tetragonal LaMg₂Sr [P4/mmm, no. 123] by MACE-MPA-0 (machine-learned potential) (remark: without LO-TO splitting) -> highest-frequency Γ mode without LO–TO splitting 181 cm-1
La3AlO [P4/mmm] by HSE06 (remark: without LO-TO splitting) -> highest-frequency Γ mode without LO–TO splitting 321 cm-1